Computed values

At the vdW-DF3-opt2 level, Au₃NaTe₄Zr [P4̄2m] shows a configurational energy (P4̄3m ordering taken as zero) of 116.1 meV/atom.
According to PET-OMat-S (machine-learned potential), B₃N₄Sc [Amm2] (Imm2 order) (remark: doubtful: a label or description may not fit the structure that was computed) has a configurational energy (P4̄3m ordering taken as zero) of -237.4 meV/atom.